Computed values

* α-cristobalite SiO2(101) with 4.9 single silanols per nm², band of the Si-O stretch of OH bonded to Hf and Si (one mode per cell) at the reacting site after the step O-H* + HfBr4 → O-HfBr3* + HBr, 1.6 nm² cell: DFT-PBEsol (remark: not checked against measurements; the product may have lower forms; less sure, as it couples to atoms that were held) per-cell infrared absorption intensity for light polarized normal to the surface 32 km/mol